Simulation summary

Q: What does r²SCAN give for a neutral N-on-Sc antisite (site 2 of 2) in Y2Sc3N5 (C2/m) (30-atom cell, from the pure elements)?
A: The formation energy is 9.16 eV.

Task: estimate the PET-OMat-S (machine-learned potential) result for a neutral Ni-site vacancy (VNi) in cubic NiTi₂ (Fm3̄m, #225) (Ni-rich limit, 24-atom supercell).
Answer: formation energy 1.96 eV